Computed values

* Ca2ScBiO6 in P21/c, Sb substituting for Bi, 1 in 4: PET-OMat-S (machine-learned potential) substitution energy -2.5 eV
* ZnCu₆Au₅ in Immm: r2SCAN lattice constant a 3.932 Å, lattice constant b 7.312 Å, lattice constant c 11.89 Å
* Ta₂ScLuO₈ in P2, neutral V_Ta center (site 1 of 2), cell size N_atoms = 24: LAK net spin moment of the cell 1 μB, largest spin moment on one atom 0.223 μB
* Mn₅WTi₄ (110) surface in P4/mmm, 8.3 Å thick: r2SCAN (remark: doubtful) density of states within about 0.2 eV of the Fermi level 0.847 states/eV per atom, spin polarisation near the Fermi level -40.45 %, largest spin moment on one atom 3.079 μB
* RhMg₂Sr (001) surface in Cmcm, 16.0 Å thick: PBEsol density of states within about 0.2 eV of the Fermi level 0.492 states/eV per atom
* BiAu₄Sr₄Sb in P4/m: HSEsol+SOC (remark: doubtful: it includes the strain energy of another functional's geometry) energy of mixing from Sr2Au2Bi and Sr2Au2Sb in the P4/mbm structure 7.361 meV/atom
* WYO₄ (010) surface in Cmmm, 6.9 Å thick: LDA work function 4.3 eV
* MgRuNiGa in F-43m, (110) surface, 6.3 Å film: HSE06 theoretical band gap 0.0 eV